DFT results

Ta₂Nb₃W [Cm] by WC → DOS within ~0.4 eV of EF 1.188 states/eV per atom
Mg2GeSiAs4 [I-4] by DFT (PBEsol) → calculated minimum direct band gap 1.092 eV